Calculated properties

- monoclinic CrNi$_{3}$As$_{4}$ (P2/m): r2SCAN elastic stiffness C11 198 GPa, elastic stiffness C12 91.1 GPa, elastic stiffness C13 99.1 GPa, elastic stiffness C22 193 GPa, elastic stiffness C23 99.2 GPa, elastic stiffness C33 193 GPa